K4PdAs2 (space group R-3m)
functional: OFR2
density of states within about 0.2 eV of the Fermi energy: 0.853 states/eV per atom

NiRu2Sc3Sn3, (10-10) film, thickness ≈ 13 Å, indices referred to the ordered cell, Ti substituted for the outermost Sc
functional: r2SCAN
density of states within about 0.2 eV of the Fermi energy: 0.605 states/eV per atom

Hf2Mg3 (11-20) surface (space group R-3m, No. 166), 6.3 Å thick layer
functional: LDA
density of states within about 0.2 eV of the Fermi energy: 0.747 states/eV per atom

IrGa2 (space group P-62m), (10-10) surface, 18.4 Å film
functional: r2SCAN+SOC
density of states within about 0.2 eV of the Fermi energy: 0.332 states/eV per atom

CaMgCu (space group P-62m)
functional: HSE06
density of states within about 0.2 eV of the Fermi energy: 0.490 states/eV per atom

BaPtSiSr (11-20) surface (space group R3m, No. 160), 6.4 Å thick layer
functional: r2SCAN+SOC
density of states within about 0.2 eV of the Fermi energy: 0.892 states/eV per atom

AgCu2Pt (110) surface (space group P4/mmm, No. 123), 7.9 Å thick layer
functional: LDA
remark: doubtful
density of states within about 0.2 eV of the Fermi energy: 0.476 states/eV per atom

MgYPt2, (110) film, about 7 Å thick, with Al for the outermost Mg
functional: HSE06
density of states within about 0.2 eV of the Fermi energy: 0.226 states/eV per atom

InPt4 (100) surface (space group I4/m, No. 87), 12.5 Å thick layer
functional: HSE06
density of states within about 0.2 eV of the Fermi energy: 0.513 states/eV per atom

Ni2Au3CuSn6 (space group P-31m), (11-20) surface, 7.2 Å film
functional: AM05
density of states within about 0.2 eV of the Fermi energy: 0.556 states/eV per atom

SiTaTe (space group P4/nmm, No. 129), sheet, layer number N = 1
functional: optB88-vdW
density of states within about 0.2 eV of the Fermi energy: 0.428 states/eV per atom

rock-salt InAs (space group Fm-3m), (001) surface, 11.3 Å film
functional: WC
remark: doubtful
density of states within about 0.2 eV of the Fermi energy: 0.535 states/eV per atom

AlCa2Si (space group Amm2, No. 38)
functional: HISS
density of states within about 0.2 eV of the Fermi energy: 0.218 states/eV per atom
mean carrier speed at the Fermi energy: 5.892 10⁵ m/s

Ir2LaMg4 (100) surface (space group P42/mnm, No. 136), 8.4 Å thick layer
functional: BEEF-vdW
density of states within about 0.2 eV of the Fermi energy: 0.382 states/eV per atom

Ru2Si2Zr (100) surface (space group I4/mmm, No. 139), 8.1 Å thick layer
functional: HSE06
density of states within about 0.2 eV of the Fermi energy: 0.390 states/eV per atom

Rh2Sc3, (0001) film, around 11 angstroms thick, outermost scandium swapped out for zirconium
functional: PBEsol
density of states within about 0.2 eV of the Fermi energy: 0.791 states/eV per atom

Ge2Ru2Yb (100) surface (space group I4/mmm, No. 139), 6.3 Å thick layer
functional: r2SCAN
remark: doubtful: the average over energy may be far from the value at the Fermi level itself, and can even change the other way
density of states within about 0.2 eV of the Fermi energy: 1.974 states/eV per atom

Ag5Pd (100) surface (space group Cmmm, No. 65), 8.1 Å thick layer
functional: HSE06
density of states within about 0.2 eV of the Fermi energy: 0.207 states/eV per atom

Au2MgSn (110) surface (space group Fm-3m, No. 225), 7.1 Å thick layer
functional: r2SCAN
remark: doubtful
density of states within about 0.2 eV of the Fermi energy: 0.299 states/eV per atom

Ti2PdN (space group P63/mmc), (11-20) surface, 4.4 Å film
functional: r2SCAN
density of states within about 0.2 eV of the Fermi energy: 0.755 states/eV per atom

BaCo2N2 (101) surface (space group I4/mcm, No. 140), 7.5 Å thick layer
functional: r2SCAN
density of states within about 0.2 eV of the Fermi energy: 0.453 states/eV per atom

MnAl (space group P4/mmm), (101) surface, 8.5 Å film
functional: HSE06
density of states within about 0.2 eV of the Fermi energy: 0.374 states/eV per atom
spin polarization near E_F: -22.23 %
maximum local spin moment: 3.905 Bohr magnetons

BaGa2LaPd2 (11-20) surface (space group P-3m1, No. 164), 6.8 Å thick layer
functional: BEEF-vdW
density of states within about 0.2 eV of the Fermi energy: 0.752 states/eV per atom

AlIrPdZr (110) surface (space group F-43m, No. 216), 9.0 Å thick layer
functional: LDA
density of states within about 0.2 eV of the Fermi energy: 0.644 states/eV per atom